At the DFT-PBE level, Fe substituting for Al (next to 8 Al and 4 Ta) in TaNbAl6 in P4/mmm (1 in 24) shows an electronic DOS in a window of about ±0.4 eV centered on the Fermi energy of 0.289 states/eV per atom, an electron spin polarization in an energy window around EF of -17.26 %, a total magnetic moment per cell of 3.618 μB and a maximum local spin moment of 2.707 μB.
According to DFT-r2SCAN, the neutral point defect V(C) (site 3 of 3) in Zr4WC5 in R-3m (supercell of 30 atoms) has an electronic DOS in a window of about ±0.4 eV centered on the Fermi energy of 0.196 states/eV per atom.
According to DFT-PBE, the neutral point defect v(C) (next to 2 V and 4 Zr) in ZrVC2 in P4/mmm (32-atom simulation cell, +1.5% equibiaxial strain parallel to (001)) has an electronic DOS in a window of about ±0.4 eV centered on the Fermi energy of 0.437 states/eV per atom.
According to LAK, β-molybdenum diboride has an electronic DOS in a window of about ±0.4 eV centered on the Fermi energy of 0.278 states/eV per atom.
At the WC level, the point defect Ni(Pt) in face-centered cubic platinum (3.7% Ni substitution) shows an electronic DOS in a window of about ±0.4 eV centered on the Fermi energy of 1.579 states/eV per atom.
At the optB88-vdW level, B1 scandium monosulfide shows an electronic DOS in a window of about ±0.4 eV centered on the Fermi energy of 0.541 states/eV per atom.
According to DFT-PBEsol, the neutral point defect V(Ga) (site 1 of 2) in a sheet of GeGa2Te4 (supercell of 28 atoms) has an electronic DOS in a window of about ±0.4 eV centered on the Fermi energy of 0.437 states/eV per atom.
At the revPBE level, Ca3Hg3AsP2 in P-62m shows an electronic DOS in a window of about ±0.4 eV centered on the Fermi energy of 0.389 states/eV per atom.
At the DFT-PBEsol level, the point defect Ga(Si) (site 4 of 4) in Ir2PtNiSi4 in Pm (25% Ga substitution) shows an electronic DOS in a window of about ±0.4 eV centered on the Fermi energy of 0.318 states/eV per atom.
At the DFT-PBE level, the point defect S(Se) (3-fold site) in a sheet of Bi3Se4 (1-in-16 replacement) shows an electronic DOS in a window of about ±0.4 eV centered on the Fermi energy of 0.325 states/eV per atom.
At the DFT-PBEsol level, ordered TiNiGe0.5Si0.5 in P2_1/m shows an electronic DOS in a window of about ±0.4 eV centered on the Fermi energy of 0.539 states/eV per atom.
At the r2SCAN+rVV10 level, PdCo2IrSi8 in P2/m shows an electronic DOS in a window of about ±0.4 eV centered on the Fermi energy of 0.247 states/eV per atom.